Formula  Symmetry  Method  net magnetic moment μ [μB/atom]
FeNiGa  P3m1  r2SCAN  1.0